First-principles data

Calculations on NaMn2Cr3S8 (R3m) with r2SCAN shifted to the HSE06 gap yield a refractive index at 589 nm (across c) of 3.22 and a refractive index at 589 nm (along c) of 3.10.